First-principles data

Q: What does r²SCAN give for L11 PtCu (space group R-3m)?
A: The field gradient Vzz (Cu) is -2.46 ×10²¹ V/m², the field gradient's asymmetry (Cu) is 0.00, the quadrupole coupling size (Cu) is 13.1 MHz and the highest NQR line (Cu) is 6.55 MHz.

Task: estimate the r²SCAN result for Ni2SnP (space group Pnma, No. 62).
Answer: field gradient Vzz (Sn) 14.5 ×10²¹ V/m², field gradient's asymmetry (Sn) 0.69, field gradient Vzz (P) 2.72 ×10²¹ V/m² and field gradient's asymmetry (P) 0.41

Q: What does r²SCAN+rVV10 give for KLaSiS4 (space group P21)?
A: The field gradient Vzz (K) is 0.81 ×10²¹ V/m², the field gradient's asymmetry (K) is 0.49, the quadrupole coupling size (K) is 1.18 MHz, the highest NQR line (K) is 0.614 MHz, the field gradient Vzz (La) is -7.78 ×10²¹ V/m² and the field gradient's asymmetry (La) is 0.89.

Q: What does r²SCAN+rVV10 give for CsPrS2 (space group R-3m, No. 166)?
A: The field gradient Vzz (Cs) is -14.4 ×10²¹ V/m², the field gradient's asymmetry (Cs) is 0.00, the quadrupole coupling size (Cs) is 1.19 MHz, the highest NQR line (Cs) is 0.256 MHz and the field gradient Vzz (S) is 0.00 ×10²¹ V/m².

Q: What does r²SCAN give for LiB6O9F (space group Pna2_1, No. 33)?
A: The field gradient Vzz (Li) is 0.091 ×10²¹ V/m², the field gradient's asymmetry (Li) is 0.79, the quadrupole coupling size (Li) is 0.088 MHz, the highest NQR line (Li) is 0.048 MHz, the field gradient Vzz (F) is 14.0 ×10²¹ V/m² and the field gradient's asymmetry (F) is 0.11.

Task: estimate the r²SCAN result for Na3LaBi2S6 (space group C2/m, No. 12).
Answer: field gradient Vzz (La) 3.70 ×10²¹ V/m², field gradient's asymmetry (La) 0.16, quadrupole coupling size (La) 18.4 MHz, highest NQR line (La) 3.94 MHz, field gradient Vzz (Bi) 0.33 ×10²¹ V/m² and field gradient's asymmetry (Bi) 0.48

Q: What does r²SCAN give for Ni5PdGa2 (space group Pbam, No. 55)?
A: The field gradient Vzz (Pd) is -7.23 ×10²¹ V/m², the field gradient's asymmetry (Pd) is 0.22, the quadrupole coupling size (Pd) is 115 MHz, the highest NQR line (Pd) is 34.3 MHz, the field gradient Vzz (Ga) is 0.68 ×10²¹ V/m² and the field gradient's asymmetry (Ga) is 0.79.

Q: What does r²SCAN give for gadolinium trihydride (GdH3) (space group P-3c1, No. 165)?
A: The field gradient Vzz (Gd) is 7.07 ×10²¹ V/m², the field gradient's asymmetry (Gd) is 0.08, the quadrupole coupling size (Gd) is 217 MHz and the highest NQR line (Gd) is 109 MHz.